DFT results

| compound | symmetry | case | functional | remark | magnetic moment per atom [μ_B/atom] |
|---|---|---|---|---|---|
| Rh3NiGa2 | P-3m1, No. 164 | - | BEEF-vdW | - | 0.24 |
| ZnMnO2F2 | Cmmm | - | rVV10 | - | 0.50 |
| Fe3InSn2 | P6/mmm, No. 191 | at 12 GPa | PBEsol | - | 0.00 |
| Ag2Cu2O3 | I4_1/amd, No. 141 | at 3 GPa | HSE06 | doubtful | 0.28 |
| Mn2FePtNi2 | P3m1, No. 156 | - | SCAN | - | 2.08 |
| MnPd4Cu3Ni | Fmm2, No. 42 | at 2 GPa | r2SCAN | - | 0.60 |
| MnPtCu2 | P4/mmm, No. 123 | at 5 GPa | LDA | - | 1.10 |
| LiUFe4Sb4 | Cmmm, No. 65 | - | HSE06 | - | 1.32 |